First-principles data

When trigonal ZrSi5Ge6 [P3m1, trigonal] is calculated with SCAN, the computed VBM–CBM gap is 0.00 eV.
We ran rSCAN on thortveitite-type zinc pyrovanadate (-2.4% uniaxial strain along [100]) and found that its computed VBM–CBM gap is 2.21 eV.
We ran PBE on L12 Pt3In [Pm-3m, cubic] (+1.6% biaxial strain in the (111) plane) and found that its computed VBM–CBM gap is 0.00 eV. When unstrained Pt3In (Cu3Au type, Pm-3m) is measured, the band gap is 0 eV (a metal, no gap).
When a sheet of SnO is calculated with PBEsol, the computed VBM–CBM gap is 2.95 eV.
When B2 rubidium iodide is calculated with r2SCANh, the computed VBM–CBM gap is 4.86 eV. As measured, RbI (rocksalt, Fm-3m) has a band gap of 6.1 eV.
When Hf2ZrTiO8 [C222] (+1% biaxial strain in the (001) plane) is calculated with HSE06, the computed VBM–CBM gap is 4.66 eV.
When hexagonal TaW2N3 [P-6m2, hexagonal] is calculated with LAK, the computed VBM–CBM gap is 0.00 eV.
We ran PBE+D3(BJ) on orthorhombic Sn2WMoS8 [Pmm2, orthorhombic] (+3% uniaxial strain along [100]) and found that its computed VBM–CBM gap is 0.00 eV.
When NaLiSbNbS6 [R3] (+3% uniaxial strain along [0001]) is calculated with HSE06@PBE, the computed VBM–CBM gap is 1.35 eV.
We ran r2SCAN+D3(BJ) on CsAuSe [Cmcm] (+3.6% uniaxial strain along [100]) and found that its computed VBM–CBM gap is 2.13 eV.
We ran r2SCAN on trigonal B6PN5 [P31m, trigonal] and found that its computed VBM–CBM gap is 4.04 eV.
When monoclinic W4SSe6Te [Cm, monoclinic] (-0.75% biaxial strain in the (100) plane) is calculated with GFN1-xTB (tight binding), the computed VBM–CBM gap is 1.04 eV.